Computed values

rev-vdW-DF2//r2SCAN+rVV10 predicts that the reaction Si3H8(g) → Si2H5* + SiH3* (dissociative adsorption) at the two atoms of one dimer (bare Si and bare Si) on Si(001) 2x1 (rest of the surface covered with Cl) (slab area 2.36 nm² per cell) (remark: r2SCAN+rVV10 missed its lab check on barriers) has an intrinsic activation energy (adsorbed state to transition state) of 0.34 eV, an energy of the activated complex with the isolated reactants taken as zero of -0.45 eV, a backward energy barrier of 2.15 eV and a maximum cumulative rise in energy from any state to a later one on the reaction profile, net of any dips of 0.34 eV.

rev-vdW-DF2//r2SCAN+rVV10 predicts that the reaction O-H* + Ru(C6H6)(chd) → O-Ru(C6H6)(chd·H)* (Ru(C6H6)(chd) = (benzene)(1,3-cyclohexadiene)ruthenium) on methylated a-SiO2 representing SiOCH, with surface densities of 2.8 nm⁻² for Si-CH3 and 1.4 nm⁻² for OH (simulation cell cross-section 1.45 nm²) (remark: r2SCAN+rVV10 missed its lab check on barriers; a lower path may exist; one patch of a glass that a learned potential made; the slab may have a lower form) has a barrier height measured from the adsorbed state of 0.99 eV and a transition-state level, with the zero of energy at the separated reactants of 0.29 eV.